[r2SCAN] TiSn2O6 in #8: mean atomic volume = 12.3 A^3/atom
[r2SCAN+rVV10] BaCdSbF in P4/nmm: net magnetic moment μ = 0.00 μB/atom
[r2SCAN] Pd4Se in P-421c: width of the energy window where the principal components of Re ε differ in sign = 0.00 eV, CIE 1976 a,b chroma = 4, lightness index L* = 75, color coordinate a* = 4, b* color value (+ yellow, − blue) = 3, lowest plasma energy Ep over electric-field directions = 2.31 eV
[LDA] PdSiSe in #198: calculated band gap = 0.29 eV
[r2SCAN] SrSb2SeF in P21/m: width of the energy window where the principal components of Re ε differ in sign = 0.00 eV, CIE 1976 a,b chroma = 0.00, lightness index L* = 78, color coordinate a* = 0.00, b* color value (+ yellow, − blue) = 0.00, lowest plasma energy Ep over electric-field directions = 0.23 eV
[PBEsol] TlPo in #225: ρ_calc = 10.29 g/cm^3, DOS at the Fermi level = 0.48 per eV per atom
[r2SCAN+rVV10] LiScCl4 in #10: mean atomic volume = 22.4 A^3/atom
[r2SCAN, from the optical spectrum] LiW2O6 in #71: Drude plasma frequency = 4.49 eV